{"formula": "ordered Cd0.75Hg0.25Te", "sg": "P-43m, cubic", "case": "+2% biaxial strain in the (001) plane, other dimensions held", "xc": "LDA", "ΔE vs. the undeformed cell [meV/atom]": 7.692, "mean biaxial stress (tension positive) [GPa]": 1.818}
{"formula": "Sn2HfS6 (tin hafnium sulfide)", "sg": "P-3m1, trigonal", "case": "-2% biaxial strain in the (0001) plane", "xc": "r2SCAN+D3(BJ)", "strain perpendicular to the (0001) plane [%]": 1.177}
{"formula": "Cd3SeTe2", "sg": "P3m1", "xc": "PBEsol", "volume per atom [Å3/atom]": 31.8}
{"formula": "ordered Mg0.5Cd0.5PbO2", "sg": "I4mm, tetragonal", "xc": "r2SCAN+rVV10", "volume per atom [Å3/atom]": 17.5}
{"formula": "Ru2CoNiSi8 (ruthenium cobalt nickel silicide)", "sg": "P4mm, tetragonal", "xc": "RPBE", "remark": "doubtful: it includes the strain energy of another functional's geometry", "E_f [eV per atom]": -0.30}
{"formula": "ScGdO3 (scandium gadolinium oxide)", "sg": "P3m1, trigonal", "xc": "PBEsol", "density [g/cc]": 6.679, "average distance from each atom to its closest neighbor [angstrom]": 2.159, "a [angstrom]": 3.553, "c lattice constant [angstrom]": 5.689, "average nearest-neighbor distance at the 7-coordinate Sc site [angstrom]": 2.278, "measured": "ScGdO3 (perovskite, Pnma): density 6.638 g/cm³ (from unit-cell volume)"}
{"formula": "NaNiOF2", "sg": "P-1, triclinic", "xc": "r2SCAN", "maximum site-projected spin moment [μ_B]": 1.960}
{"formula": "zinc-blende GaSb", "sg": "F-43m", "xc": "LDA", "B0 [GPa]": 56, "measured": "bulk modulus 56.4 GPa"}